DFT results

Compound  Symmetry  Case  Functional  Remark  Result
a-InGaZnO (In:Ga:Zn = 5:1:6)  -  O atom (bonded to 1 In and 3 Zn; 3.43 Å from the defect) at an O vacancy (charge 0; the missing O was bonded to 1 In, 1 Ga and 2 Zn; nearest metals Ga at 1.7 Å, In at 1.8 Å, Zn at 1.9 Å, Zn at 2.8 Å and Zn at 2.9 Å)  r²SCAN  such values missed their lab check; a learned potential made the glass; the sign means little, as η is near 1  quadrupole coupling C_Q of ¹⁷O 3.43 MHz; field-gradient asymmetry η 1
H-covered Si(110) surface, apart from the reacting sites  -  reaction Si2H5* → SiH* + SiH4(g) (elimination from an adsorbed fragment; the group's SiH3 leaves with one of its own H atoms) at two bonded surface atoms (Ge-Si2H5 and Ge-H), 1.25 nm² surface cell  HSE06-D3(BJ)//r2SCAN+rVV10  not checked against measurements  reaction energy (to the separated products) 2.12 eV
zinc(II) oxide (ZnO)  -  substitutional Y on the Zn site (Y_Zn), in the q = +1 charge state  PBEsol  -  on-site force constant of Y (softest direction) 15.4 eV/Å²; on-site force constant of Y (intermediate direction) 19.4 eV/Å²; on-site force constant of Y (stiffest direction) 19.5 eV/Å²
gaseous SiCl(OEt)  -  name: chloro(ethoxo)silicon  ωB97X-D3(BJ)  -  Hirshfeld charge on the Si atom 0.30 e; Hirshfeld charge on the Cl atom -0.17 e; Hirshfeld charge on the ethoxo ligand -0.13 e
triniobium aluminide (Nb3Al)  Pm-3n  vacant Al site (Va_Al)  r²SCAN  the lattice has imaginary phonons in one or more functionals; may depend on the cell's size  relaxation volume (216-site supercell) -4.0 Å³; distance from the vacant site to the nearest Nb atom 2.77 Å
clean (0001) surface of ruthenium  -  reaction Ru(EtCp)(dmpd) → C14H19Ru* + H* (by C-H scission; Ru(EtCp)(dmpd) = (2,4-dimethylpentadienyl)(ethylcyclopentadienyl)ruthenium) at a full inhibitor layer of 3-hexyne (bound by hexyne → C6H9* + ½ H2; 3.2 per nm²), 1.57 nm² surface unit cell, gas-phase pressure of 10 Pa  transition-state theory on rev-vdW-DF2//r2SCAN+rVV10  not checked against measurements; a product has no bond to the surface, and might desorb; assumes that the H is carried off; with estimated vibrations  log10 of the net rate per site in s⁻¹, ignoring competing reactions (150 °C) -20.6; log10 of the net rate per site in s⁻¹, ignoring competing reactions (250 °C) -16.9; log10 of the net rate per site in s⁻¹, ignoring competing reactions (350 °C) -14.3
amorphous ZrO2 network  -  one He atom, at one supercell's bottleneck, ringed by 4 Zr and 4 O atoms and centred 1.54 Å from the nearest atom of the empty host, with a closest He–O contact of 1.93 Å  r2SCAN+rVV10  not checked against measurements; a learned potential made the glass; bonds of the glass change  barrier to permeation (highest point of the easiest path through the glass, relative to the free gas) 2.30 eV; barrier to diffusion (highest point of the easiest path through the glass, relative to the lowest site) 2.12 eV; zero-point correction to the barrier to permeation 0.10 eV
Sr2Au6Zn3  R-3c  r2SCAN structure  HSE06 + Boltzmann transport with a constant mean free path  not checked against measurements  transverse orbital magnetoresistance Δρ/ρ (averaged over three axes, with field times mean free path at 100 T nm) 7.2 %; transverse orbital magnetoresistance Δρ/ρ (averaged over three axes, with field times mean free path at 1000 T nm) 120 %; longitudinal orbital magnetoresistance Δρ/ρ (averaged over three axes, with field times mean free path at 100 T nm) 4.0 %; longitudinal orbital magnetoresistance Δρ/ρ (averaged over three axes, with field times mean free path at 1000 T nm) 53 %
pristine rhodium (111) substrate  -  surface Rh atom (bonded to 9 Rh, and to Ge of the adsorbate; level with the adsorbate-free surface's top heavy atom) beside reacted GeCl4 (split into Ge (on Rh) and 4 × Cl (on Rh)), surface concentration Γ = 1.01 nm⁻²  r2SCAN ΔSCF on r2SCAN+rVV10 geometries  its lab check passed, but had no case like this; other products may be lower  core-level Rh 3d5/2 binding energy (from the Fermi level, calibrated to one measured line) 306.87 eV; core-level Rh 3d5/2 binding-energy shift (relative to the substrate's own line) -0.34 eV; initial-state part of the Rh 3d5/2 shift (relative to the substrate's own line) -0.53 eV; final-state (screening) part of the Rh 3d5/2 shift (relative to the substrate's own line) 0.19 eV
intermediate in the aqueous cleavage of the Si-H bond of Si(SiH3)3-H (a cluster model of silicon) by HF2⁻  -  3 further explicit waters, etchant at 1 mol/L, associative path; at this point: adduct  B3LYP-D4/C-PCM  -  Si-H distance (bond to the leaving group) 1.492 Å; Si-F distance (new bond) 1.927 Å; angle between the new bond and the bond to the leaving group 86 degrees
HfO2, polar orthorhombic phase (Pca21)  -  (011) epitaxial film, in-plane biaxial strain 0%  r2SCAN+rVV10  not checked against measurements  lattice constant a 5.231 Å; lattice constant b 5.018 Å; lattice constant c 5.044 Å
HCl on Al-terminated theta-phase CuAl2(001) with a preadsorbed chlorine density of 5.5 × 10¹⁴ atoms/cm²  -  surface cell area 1.46 nm²  optB88-vdW//rev-vdW-DF2  the same calculation in rev-vdW-DF2 missed its lab check on clean surfaces; an adsorbed state may be short-lived  adsorption energy (negative if bound) -0.40 eV
zircon-type hafnium orthosilicate  -  substitutional N on the O site (N_O), charge +2, spin 1/2, about C1 symmetry, nucleus: Hf with 8 O at 2.03 to 2.49 Å, 3.4 Å from the atom with the most spin  DD-PBE0 on HSE06 geometries  a lower, rearranged state exists; the isotropic part lacks core polarization  isotropic ¹⁷⁷Hf hyperfine coupling a 5.34 MHz; axial ¹⁷⁷Hf hyperfine coupling b (A∥ = a + 2b) 1.01 MHz
gas-phase dissociative ionization e⁻ + MoCpH2 → MoCpH + H⁺ + 2 e⁻  -  -  B2GP-PLYP-D3(BJ)//ωB97X-D3(BJ)  not checked against measurements; a ground state's spin is unsure  thermochemical threshold energy at 0 K 16.22 eV
amorphous InGaZnO4 generated with a cooling rate of 3 K/ps  -  Ga atom (bonded to 5 O; 3.94 Å from the defect) at interstitial H (charge -1; as a hydroxyl; nearest metals Zn at 2.5 Å, Ga at 2.7 Å, Ga at 2.8 Å, Zn at 2.8 Å and In at 2.9 Å)  LAK on r2SCAN geometries  such values missed their lab check; a learned potential made the glass; metals trap two of the electrons, and in HSE06 such forms are almost never as stable as charge +1  quadrupole coupling C_Q of ⁷¹Ga 21.7 MHz
yttrium-doped ZrO2 in the polar Pca2_1 phase, Y on 6.25% of cation sites with compensating V_O on 1.56% of O sites  -  single-domain (001) epitaxial film at -3% in-plane biaxial strain, single Zr30Y2O63 SQS, 1 ∥ long axis, 3 ∥ polarization defined relative to the fluorite phase  LDA  not checked against measurements  piezoelectric constant e31 0.39 C/m²; piezoelectric constant e32 -2.30 C/m²; piezoelectric constant e15 0.19 C/m²; piezoelectric constant e24 1.02 C/m²
gallium(III) nitride (GaN)  -  substitutional Ni on the Ga site (Ni_Ga), ground-state configuration in each charge state  DD-r2SCAN  not checked against measurements  lowest principal value of the elastic dipole (positive if it expands the crystal) (charge -1, Fermi level at the valence band top) 0.9 eV; middle principal value of the elastic dipole (positive if it expands the crystal) (charge -1, Fermi level at the valence band top) 2.7 eV; highest principal value of the elastic dipole (positive if it expands the crystal) (charge -1, Fermi level at the valence band top) 3.5 eV
the gas-phase reaction Ir(hfac)(CO)2 + NH3 → Ir(NH2)(CO)2 + Hhfac  -  hfac: hexafluoroacetylacetonato  ωB97M(2)//PBE0-D3(BJ)  not checked against measurements  reaction enthalpy at 298 K 147.5 kJ/mol
SiO2 on Si(001)  -  Si atom (bonded to 1 O at 1.65 Å and 3 Si at 2.35 to 2.47 Å; 1.2 Å into the Si from the interface) in a stack  PBEsol ΔSCF on HSE06 geometries  atoms' shifts narrowly missed their lab check; one small model of the interface; the frozen core made Si's shifts 12% too large in test molecules  core-level Si 2p binding-energy shift (relative to the mean line inside the Si) 0.97 eV; initial-state part of the Si 2p shift (relative to the mean line inside the Si) 0.70 eV; final-state (screening) part of the Si 2p shift (relative to the mean line inside the Si) 0.27 eV
short-circuited Pd(111)/wurtzite Al0.67Sc0.33N(0001)/Pd(111) capacitor  -  8 cation planes thick, ordered alloy with zigzag chains of the rarer cation, fcc Pd strained to fit the film, abrupt single-domain model, at the interface that the polarization points away from  r2SCAN+rVV10  not checked against measurements  areal density of contacts from the film's N to the electrode's Pd 10.9 per nm²; shortest length of contacts from the film's N to the electrode's Pd 2.07 Å; mean length of contacts from the film's N to the electrode's Pd 2.11 Å; areal density of contacts from the film's Sc to the electrode's Pd 14.5 per nm²; shortest length of contacts from the film's Sc to the electrode's Pd 2.65 Å; mean length of contacts from the film's Sc to the electrode's Pd 3.33 Å
C2/m β-Ga2O3 with 4.17% Zr-for-Ga substitution (1.6×10²¹ dopants per cm³)  -  periodically repeated neutral dopants, site with 6 O neighbors and point symmetry m, r2SCAN lattice constants of the pristine host, no SOC  HSE06 on r2SCAN geometries  this method missed its lab check  optical effective mass along a (undoped host with as many electrons in rigid bands) 0.482 m_e; optical effective mass along b (undoped host with as many electrons in rigid bands) 0.460 m_e; optical effective mass normal to a and b (undoped host with as many electrons in rigid bands) 0.457 m_e
amorphous SiO2 after drying, with 1.4 free OH/nm² and exposed, strained Si centers  -  C atom (bonded to 2 H and 2 C) of intact adsorbed (2,4-dimethylpentadienyl)(ethylcyclopentadienyl)ruthenium, surface concentration Γ = 0.69 nm⁻²  HSE06 ΔSCF on r2SCAN+rVV10 geometries  not checked against measurements; one small patch, and a learned potential made the glass; the surface is metastable, as it has a lower form  core-level C 1s binding-energy shift (relative to C bonded to 2 H and 2 C in gaseous Ru(EtCp)(dmpd)) 1.78 eV
BiPdSe  P213  r2SCAN structure  LAK  -  mean Fermi velocity 4.48 ×10⁵ m/s
a-InGaZnO (In:Ga:Zn = 1:3:2)  -  In atom (bonded to 4 O; to 6 O without the defect; 3.24 Å from the defect) at interstitial H (charge -1; as a hydroxyl; nearest metals Zn at 2.3 Å, Ga at 2.4 Å, Ga at 2.4 Å, In at 2.8 Å and In at 3.2 Å)  LAK on r2SCAN geometries  such values missed their lab check, which had only other elements; a learned potential made the glass; metals trap two of the electrons, and in HSE06 such forms are almost never as stable as charge +1; includes a lasting rearrangement of the glass  quadrupole coupling C_Q of ¹¹⁵In -357 MHz
Hf1 Ru1 Si1  Ima2  DFT-r2SCAN optimised structure, c0 < a0 < b0  LAK  -  product ρλ of resistivity and mean free path (constant mean free path, along a) 15.4 ×10⁻¹⁶ Ω m²; product ρλ of resistivity and mean free path (constant mean free path, along b) 86.0 ×10⁻¹⁶ Ω m²; product ρλ of resistivity and mean free path (constant mean free path, along c) 59.5 ×10⁻¹⁶ Ω m²; product ρλ of resistivity and mean free path (constant mean free path, from the conductivity's mean over directions) 32.2 ×10⁻¹⁶ Ω m²
reaction H2* → 2 H* on Al/Ni-terminated NiAl(110) precovered with 8.5 Cl per nm²  -  surface cell area 0.94 nm²  optB88-vdW//rev-vdW-DF2  the same calculation in rev-vdW-DF2 missed its lab check on clean surfaces' barriers  activation barrier from the adsorbed reactant 0.81 eV; reverse activation barrier from the separately adsorbed products 0.22 eV; energy of the transition state relative to the gas-phase reactant 0.75 eV; energy of the transition state less that on the clean surface, both relative to the gas 0.47 eV
the aqueous conversion of [In(NH2OH)2(H2O)4]³⁺ (octahedral, singlet, ligand bound by 2 O on N, protonated at amine N ×2) to [In(NH2OH)2(H2O)5]³⁺ (capped octahedral, singlet, ligand bound by 2 O on N, protonated at amine N ×2)  -  balanced by liquid water; ligand, in any protonation state: hydroxylamine  PBE0-D3(BJ)/SMD//B3LYP-D4 with no outer waters  not checked against measurements  standard Gibbs energy change at 25 °C 20.3 kJ/mol
net ALD reaction WBr5(g) + 13/4 SiH2Cl2(g) → WSi2(s) + 13/2 HCl(g) + 5/4 SiBr4(g)  -  -  rev-vdW-DF2  this method missed its lab check, putting depositions too far uphill  electronic reaction energy 0.99 eV; reaction free energy with each gas at 1 bar (200 °C) -0.93 eV; reaction free energy with each gas at 1 bar (300 °C) -1.30 eV; reaction free energy with each gas at 1 bar (400 °C) -1.68 eV
reaction Ti(N(CH3)2)2Cl2* + Si* → Ti(N(CH3)2)2Cl* + SiCl* on Si-terminated C54-TiSi2(111)  -  -  harmonic transition-state theory on r2SCAN+rVV10//rev-vdW-DF2  the same calculation in rev-vdW-DF2 missed its lab check on barriers; the barrier may be too low, as DFT didn't follow the whole path  log10 of the backward rate constant in s⁻¹ (300 °C, per site at unit coverages) 10.2
gaseous NFCl  -  name: chlorofluoronitrogen  ωB97X-D3(BJ)  -  zero-point energy 0.139 eV
the aqueous cleavage of the Si-N bond of Si(NHSiH3)3-NH2 (a cluster model of silicon nitride) by H2O2 (keeping its O-O bond)  -  3 further explicit waters, etchant at 1 mol/L, associative path  B3LYP-D4/C-PCM  this method missed its lab check; ωB97M-V's Si-N barriers are far below those from measured etch rates  Gibbs energy rise at 25 °C (between the two points that set ωB97M-V's barrier) 56.4 kJ/mol
the gas-phase dissociative ionization e⁻ + thiophene → C4H3S⁺ (SMILES [c]1ccsc1) + H + 2 e⁻  -  -  r2SCAN-D4//ωB97X-D3(BJ)  not checked against measurements; a ground state's spin is unsure  thermochemical threshold energy at 0 K 13.51 eV